With r²SCAN, we obtain for an In-on-Si substitution (In_{Si}) in silicon carbodiimide nitride (space group #41) a distance from the In atom to its nearest neighbour, N (charge 0) of 2.04 Å, a displacement of the In atom from the lattice site (charge 0) of 0.25 Å, a distance from the In atom to its nearest neighbour, N (charge -1) of 2.05 Å, a displacement of the In atom from the lattice site (charge -1) of 0.38 Å, a distance from the In atom to its nearest neighbour, N (charge -3) of 2.32 Å and a displacement of the In atom from the lattice site (charge -3) of 1.00 Å.

With DD-RSH-CAM, we obtain for an In-on-B substitution (In_{B}) in Al7BN8 (space group #8) (alloy with ordered site occupancies) a distance from the In atom to its nearest neighbour, N (charge 0) of 2.12 Å, a displacement of the In atom from the lattice site (charge 0) of 0.09 Å, a distance from the In atom to its nearest neighbour, N (charge -2) of 2.20 Å and a displacement of the In atom from the lattice site (charge -2) of 0.21 Å.

Calculations on an In-on-B substitution (In_{B}) in h-boron nitride with r2SCAN+rVV10 (remark: this charge state isn't settled) yield a distance from the In atom to its nearest neighbour, N (charge +2) of 2.06 Å and a displacement of the In atom from the lattice site (charge +2) of 1.34 Å.